We ran transition-state theory on RPBE//r2SCAN+rVV10 on the reaction La-O-H* + LaCp3 → La-O-La(C5H5)2* + CpH (next cycle's ligand exchange; following O-H* + LaCp3 → O-La(C5H5)2* + CpH and then O-La(C5H5)2* + H2O → O-La(C5H5)(OH)* + CpH and then O-La(C5H5)(OH)* + H2O → O-La(OH)2* + CpH; the grafted La is bonded to two O and two OH of the surface) on α-cristobalite SiO2(101) with 4.9 single silanols per nm² (1.63 nm² cell) (remark: r2SCAN+rVV10 missed its lab check on barriers; a higher saddle may lie on the way; the reference surface relaxed to a lower form; the starting fragment isn't quite the equation's) and found that its log10 of the first-order rate constant in s⁻¹ for barrier crossing from the adsorbed state at 100 °C is -0.4, its log10 of the first-order rate constant in s⁻¹ for barrier crossing from the adsorbed state at 200 °C is 2.5, its log10 of the first-order rate constant in s⁻¹ for barrier crossing from the adsorbed state at 300 °C is 4.3 and its log10 of the first-order rate constant in s⁻¹ for barrier crossing from the adsorbed state at 400 °C is 5.6.